Calculated properties

When aluminum substituting for gallium near the interface of amorphous Al$_{2}$O$_{3}$ on amorphous InGaZnO$_{4}$ (0.3 Å into the amorphous InGaZnO4 from interface 2, at a site bonded to 5 O, Fermi level at the VBM of amorphous InGaZnO4, against fcc Al and α-Ga) is calculated with hybrid DFT (HSE06) (remark: one site in one model; not converged with the cell's size; a hybrid's energy for a metal is a doubtful reference; not checked against measurements), the formation energy (q = +2) is -5.68 eV.
We ran HSE06 on r2SCAN geometries on an O atom (bonded to 2 Ga and 2 Zn; 2.59 Å from the defect) at interstitial H (charge -1; as H on metal; nearest metals Zn at 1.6 Å, Ga at 1.7 Å, Ga at 3.1 Å, Zn at 3.2 Å and Zn at 3.4 Å) in amorphous gallium zinc oxide with an atomic Ga:Zn ratio of 1:5 (remark: such values missed their lab check; a learned potential made the glass; usually not the lowest form at this charge) and found that its C_Q (e²qQ/h) of ¹⁷O is 2.99 MHz.
We ran r2SCAN+rVV10 on the reaction O-H* + Ge2H6 → O-GeH3* + GeH4 (first ligand exchange; GeH3 = germyl) on hydroxylated monoclinic HfO2(-111), with 2.3 terminal OH and 2.3 bridging OH per nm² (1.31 nm² cell) and found that its zero-point energy correction to the activation barrier from the adsorbed state is -0.03 eV, its ΔZPE‡ relative to the separated reactants is 0.02 eV, its zero-point correction to the adsorption energy of the unreacted molecule is 0.04 eV and its zero-point contribution to the reaction energy, with reactants and products each at infinite separation is -0.07 eV.
We ran r2SCAN molecular dynamics on the recoil ejection of H from the surface of β-Si3N4(0001) with 6.0 F and 6.0 NH per nm² (kick 25° from the outward normal at a random open azimuth to the H atom, which has 1 H-N bond to the surface and lies 0.45 Å below the highest atom, 1.50 nm² cell at 0 K, one trajectory after a recoil of 5.845 eV) and found that its H kinetic energy perpendicular to the surface at 2.02 fs is 2.55 eV, its H kinetic energy perpendicular to the surface at 5.49 fs is 0.35 eV, its H kinetic energy perpendicular to the surface at 42.12 fs is 0.23 eV, its H kinetic energy perpendicular to the surface at 49.06 fs is 0.36 eV, its H kinetic energy perpendicular to the surface at 54.45 fs is 0.37 eV and its H kinetic energy perpendicular to the surface at 60.73 fs is 0.36 eV.
When gaseous TaF2(NH2) (name: amidodifluorotantalum) is calculated with G0W0@ωB97X-D3(BJ)//ωB97X-D3(BJ) (remark: not checked against measurements), the E$_{B}$ of occupied level 7 (numbered from the HOMO, degenerate levels grouped) is 16.2 eV, the E$_{B}$ of occupied level 8 (numbered from the HOMO, degenerate levels grouped) is 16.9 eV, the E$_{B}$ of occupied level 9 (numbered from the HOMO, degenerate levels grouped) is 17.7 eV, the E$_{B}$ of occupied level 10 (numbered from the HOMO, degenerate levels grouped) is 27.2 eV, the E$_{B}$ of occupied level 11 (numbered from the HOMO, degenerate levels grouped) is 35.7 eV and the E$_{B}$ of occupied level 12 (numbered from the HOMO, degenerate levels grouped) is 36.5 eV.
When the dissociation step *SiH(CH$_{3}$)$_{3}$ → *SiH(CH$_{3}$)$_{2}$ + *CH$_{3}$ on F/Mo(110) with 10.7 F atoms per nm² already on the surface (1.12 nm² cell) is calculated with harmonic transition-state theory on rev-vdW-DF2 (remark: this method missed its lab check on clean surfaces' barriers; the layer has a lower arrangement that the search missed; the layer rearranges into a higher form than its reference, and a lower one may exist; only an estimate, as no saddle converged; may be too fast, as any rise to the separated fragments isn't counted), the log₁₀ of the reaction probability per gas-surface collision at 300 °C, without blocking by the layer is -7.4.
We ran G0W0@ωB97X-D3(BJ)//ωB97X-D3(BJ) on gaseous InCl(OH)2 (name: chlorodihydroxoindium) (remark: not checked against measurements) and found that its E$_{B}$ of occupied level 8 (numbered from the HOMO, degenerate levels grouped) is 17.1 eV, its E$_{B}$ of occupied level 9 (numbered from the HOMO, degenerate levels grouped) is 24.4 eV, its E$_{B}$ of occupied level 10 (numbered from the HOMO, degenerate levels grouped) is 25.8 eV, its E$_{B}$ of occupied level 11 (numbered from the HOMO, degenerate levels grouped) is 26.1 eV and its E$_{B}$ of occupied level 12 (numbered from the HOMO, degenerate levels grouped) is 30.7 eV.
We ran HISS on a Ga vacancy with added 3 H near the interface of Al2SiO5 on GaN(0001) (3.5 Å into the GaN from interface 1, the Ga face, (0001), of GaN against Al2SiO5) (remark: one site in one model; shallow levels aren't counted; includes a wider rearrangement of the stack; its depth differs with its charge) and found that its energetically favoured charge state with E$_{F}$ at the top of the GaN valence band is 6 e and its most stable defect charge when the Fermi energy is at the bottom of the GaN conduction band is 0.00 e.
When O-vacancy defect near the interface of an amorphous ZrO$_{2}$ film on amorphous Al$_{2}$O$_{3}$ (5.4 Å into the amorphous ZrO2 from interface 1, total charge +2, reaction: H in the O vacancy + H on a nearby anion → the vacancy + H2) is calculated with hybrid DFT (HSE06) (remark: one path at one site in one model; not checked against measurements), the forward reaction barrier is 0.54 eV, the reverse barrier is 0.54 eV and the reaction energy is 0.00 eV.
We ran DFT (r2SCAN) on Na and Y co-doped wurtzite ZnO (16.7% and 16.7% of cation sites, respectively) (stress-free, one quasi-random Zn32Na8Y8O48 cell) (remark: not checked against measurements; the cell is held, and may deform if free) and found that its static k value perpendicular to the c-axis at fixed strain is 20.40 and its c-axis static dielectric constant, strain-clamped is 15.89.
We ran PBEsol ΔSCF on r2SCAN+rVV10 geometries on a C atom (bonded to 3 H and N; one of 3 alike) of intact adsorbed AlH3(NMe3) on bare Rh(111) (coverage 1.01 per nm²) (remark: not checked against measurements; partly dissociated, with a bond stretched by over 18%; the hole is probably overscreened in this small cell; a charge-transfer final state, so the main line may lie higher) and found that its core-level C 1s binding-energy shift (relative to C bonded to 3 H and N in gaseous AlH3(NMe3), after adding the adsorbate-free surface's work function) is 0.58 eV.
When diffusion of the O vacancy in bulk monoclinic ZrO2 (charge 0) is calculated with DD-PBE0 (remark: the same calculation in r2SCAN missed its lab check; not relaxed in its magnetic state), the migration energy (E$_{m}$) is 1.71 eV.